Simulation summary

We ran DFT (PBEsol) on GaAlN2 in I-42d (-1.5% biaxial strain in the (001) plane) and found that its lowest optical phonon frequency at Γ (imaginary shown as negative) is 209.8 1/cm, its κ_l,avg (300 K) is 100.4 W m⁻¹ K⁻¹, its κ_L perpendicular to c at room temperature is 97.47 W m⁻¹ K⁻¹, its lattice thermal conductivity parallel to c (300 K) is 106.3 W m⁻¹ K⁻¹ and its average lattice thermal conductivity of the isotopically pure crystal at room temperature is 106.0 W m⁻¹ K⁻¹.
When TlAsF4 in C2 is calculated with vdW-DF3-opt2, the theoretical lowest direct bandgap is 4.481 eV.
We ran hybrid DFT (HSE06) on Sc4AgAl3 in Pmmm (remark: without LO-TO splitting) and found that its maximum zone-center phonon frequency (no LO-TO splitting) is 331 1/cm.
We ran r2SCAN50 on ordered Zn0.5Hg0.5PbO3 in R3 and found that its atomic volume is 12 Å3/atom.
When NO2 in Im-3 (at 2 GPa) is calculated with HSE06+BSE, the E_b (lowest direct exciton) is 3.521 eV and the lowest bright exciton energy is 3.325 eV.
We ran DFT (r2SCAN) on Al6PAs5 in C222 (+1.5% biaxial strain in the (001) plane) and found that its atomic volume is 23 Å3/atom.
We ran PET-OMat-S (machine-learned potential) on YFe2Ga2C in P4/mmm and found that its elastic constant C44 is 100.7 GPa, its Poisson's ratio from the Hill-averaged bulk and shear moduli is 0.216, its longitudinal acoustic velocity (polycrystalline average) is 6.381 km s⁻¹, its polycrystalline transverse sound velocity is 3.840 km s⁻¹ and its Debye temperature Θ_D from the average sound velocity is 528.6 K.
We ran DFT-LDA on ordered Ga0.5Al0.5As0.5Sb0.5 in P3m1 and found that its enthalpy of formation is -0.2 eV atom⁻¹.
We ran DFT (PBEsol) on Hf3TaCN3 in Pmmm and found that its Debye temperature Θ_D from the average sound velocity is 520.2 K.
When Rb4Li2BiSb in Amm2 (-1.5% uniaxial strain along [001]) is calculated with DFT (PBEsol), the energy difference ΔE with respect to the unstrained lattice is 0.465 meV/atom and the uniaxial normal stress (compression negative) is -0.253 GPa.
We ran BEEF-vdW on IrAsTe in Pca21 and found that its theoretical lowest direct bandgap is 1.283 eV.
When Pt2CuAl in Cmmm is calculated with DFT (r2SCAN), the atomic volume is 14 Å3/atom.
When K2BeO2 in I4/mmm is calculated with HSEsol (remark: doubtful), the harmonic mean of the directional hole effective masses is 2.380 m_e.
When Ni2AuIn in P4/mmm (on the lattice of Pd2AuIn) is calculated with DFT (PBEsol) (remark: without LO-TO splitting), the maximum zone-center phonon frequency (no LO-TO splitting) is 152 1/cm.
We ran r2SCAN+D3(BJ)-ATM on Mg2SO in Cmmm (+3.6% shear strain between [010] and [100]) (remark: without LO-TO splitting) and found that its maximum zone-center phonon frequency (no LO-TO splitting) is 556 1/cm.
When ordered Ga0.8Al0.2P0.6As0.4 in R3m is calculated with SCAN, the theoretical energy band gap is 1.4 eV.